First-principles data

1. TaWCo6 [P-6m2], AFM, alternating (0001) planes: GGA-PBEsol V/N 11 Å3/atom
2. MgB2HfO6 [R-3]: MACE-MPA-0 (machine-learned potential) frequency of the lowest Γ-point optical mode (negative values denote imaginary frequencies) 151.2 1/cm
3. W5Mo2N7 [P-6m2], +1% uniaxial deformation along [0001]: r²SCAN V/N 10 Å3/atom
4. Mg2CdZnTe4 [P1]: GGA-PBEsol conduction-band effective mass 0.11 mₑ
5. Ga4P2AsSb [P-42m]: GFN1-xTB (tight binding) V/N 24 Å3/atom
6. Ba3Zr2O7 [I4/mmm]: GGA-PBEsol E_form -3.3 eV per atom
7. indium phosphate [Pnma], uniaxial strain ∥ [010]: +2.4%, transverse dimensions constant: GGA-PBEsol computed smallest direct gap 2.831 eV
8. germanium selenide, 2D form, ε_biax = +1.5% in plane: HSEsol ionisation energy 4.8 eV
9. FePtNi6 [P4/mmm]: SevenNet-l3i5 (machine-learned potential) V/N 11 Å3/atom
10. Sc4COCl4, 2D form, ε_biax = +3% in plane: PET-MAD-S 1.6 (machine-learned potential) energy relative to the unstrained structure 16.93 meV/atom, avg. in-plane σ2D (tension > 0) 4.293 N/m
11. Ba2Hf2P3Br3 [P-6m2]: GGA-PBEsol E_form -1.3 eV per atom
12. Si3Ge3P8 [Pm]: GGA-PBE density ρ 2.960 g/cm3, ⟨dNN⟩ 2.280 Å, lattice parameter a 9.787 Å, lattice constant b 3.660 Å, unit cell dimension c 9.826 Å, β (conventional cell) 118.8 °